Computed values

When Ag1 Al2 Ba1 (C2/m) is calculated with HSE06, the volume is 27.3 Å³/atom. When Bi1 Ni2 O8 Sb1 (Imm2) is calculated with PBEsol, the volume is 11.0 Å³/atom.